Calculated properties

InMoO (P-3m1, No. 164); r²SCAN; mass density: 7.80 g/cm^3; energy above the convex hull of competing phases: 207 meV atom⁻¹; cohesive energy (E$_{coh}$): 4.50 eV per atom; density of states at the Fermi energy: 0.30 per eV per atom
BeNiHfS$_{4}$ (Pnma, No. 62); r²SCAN+rVV10; mass density: 5.01 g/cm^3; energy above the convex hull of competing phases: 89 meV atom⁻¹; cohesive energy (E$_{coh}$): 5.15 eV per atom
MgZrSe$_{3}$ (Fddd, No. 70); r²SCAN+rVV10; mass density: 4.91 g/cm^3; energy above the convex hull of competing phases: 76 meV atom⁻¹; cohesive energy (E$_{coh}$): 4.64 eV per atom
ZrMnFe (Amm2, No. 38); r²SCAN; mass density: 7.15 g/cm^3; energy above the convex hull of competing phases: 43 meV atom⁻¹; cohesive energy (E$_{coh}$): 4.67 eV per atom; density of states at the Fermi energy: 0.60 per eV per atom